Simulation summary

Compound, Symmetry, Theory, Result
CaZrTi2O7, P-1, r2SCAN meta-GGA, density 4.44 g/cm³; energy above competing phases -6 meV/atom; cohesive energy 6.87 eV/atom
Li₃Ba₂AgBi₄, "P4̄m2, tetragonal", r2SCAN+rVV10, density 7.39 g/cm³; energy above competing phases -1 meV/atom; cohesive energy 3.02 eV/atom; states at Fermi level 0.35 per eV per atom